Computed values

methylated amorphous SiO2 (a model of SiOCH), with 2.8 Si-CH3 and 1.4 OH per nm², reaction C10H23Si* + H2 → C10H24Si + H* at a full inhibitor layer of (dimethylamino)dimethyl(octyl)silane (bound by SiMe2(nOct)(NMe2) + H* → SiC10H23* + C2H7N; 0.7 per nm²), 1.45 nm² cell by HSE06-D3(BJ)//r²SCAN+rVV10 (remark: r2SCAN+rVV10 missed its lab check on layers' densities and losses; one patch of a glass that a learned potential made; the slab may have a lower form) -> E(adsorbed products) − E(separated reactants) 0.76 eV, ΔE, separated reactants → separated products 1.80 eV, energy cost of desorbing the volatile by-product 1.04 eV
(-111) facet of monoclinic HfO2 bearing 2.3 terminal and 2.3 bridging hydroxyl (OH) groups per square nanometer, reaction O-H* + Hf(NMe2)4 → O-Hf(NMe2)3* + HNMe2 (Hf(NMe2)4 = tetrakis(dimethylamido)hafnium) at a full inhibitor layer of (dimethylamino)trimethylsilane (bound by SiMe3(NMe2) + H* → SiC3H9* + C2H7N; 3.1 per nm²), simulation cell cross-section 1.31 nm² by r²SCAN+rVV10 (remark: not checked against measurements; from a constrained structure, not a true saddle) -> energy of the transition state with respect to the separated reactants 3.72 eV, barrier height measured from the adsorbed state 4.38 eV, shift of the transition-state energy by the inhibitor, inhibited less uninhibited surface, each at its best site 6.57 eV
Ru (0001), bare, bis(cyclopentadienyl)dimethylhafnium adsorbed on a full inhibitor layer of acetylacetone (enol) (bound by Hacac → C5H7O2* + ½ H2; 2.5 per nm²), simulation cell cross-section 1.57 nm² by r²SCAN+rVV10 -> shortest H–O distance between the molecule and an inhibitor (H in the molecule, O in the inhibitor) 2.34 Å, elevation of the precursor's Hf above the highest non-hydrogen atom of the undisturbed layer 0.4 Å, net charge of the adsorbed molecule by Bader charge analysis 0.00 e
W (110), bare, reaction [C6H6N]* + TaCl5 → Cl* + [C6H6N]TaCl4* at a full inhibitor layer of aniline (bound by aniline → C6H6N* + ½ H2; 2.7 per nm²), in-plane cell area 1.48 nm², pressure of the gas 10 Pa by transition-state theory on optB88-vdW//r²SCAN+rVV10 (remark: not checked against measurements; an unconfirmed saddle; with estimated vibrations) -> Ea(from adsorbed state, 400 °C) in the Arrhenius rate law 0.32 eV, common logarithm of the forward reaction rate coefficient (per second, from the adsorbed state) at 400 °C 10.8, base-10 logarithm of the reverse rate coefficient in s⁻¹ at 400 °C 11.2, log10 of forward reaction events per site per second at 400 °C, disregarding the reverse reaction 4.0
clean (100) surface of TiN, MoCl5 adsorbed on a full inhibitor layer of octylphosphonic acid (bound by OctPO3H2 → PC8H18O3* + ½ H2; 5.0 per nm²), less one molecule per cell,, simulation cell cross-section 1.78 nm² by transition-state theory on rev-vdW-DF2//r²SCAN+rVV10 (remark: not checked against measurements; each molecule is taken to wait as the bound ion; the adsorbed precursor is ionized, so this holds only at about one per cell; with estimated vibrations) -> Arrhenius activation energy of molecular desorption at 400 °C 1.11 eV, log10 k_des (k_des in s⁻¹) for desorption of the intact molecule at 250 °C 6.2, log10 k_des (k_des in s⁻¹) for desorption of the intact molecule at 400 °C 8.6, log10 k_des (k_des in s⁻¹) for desorption of the intact molecule at 550 °C 10.1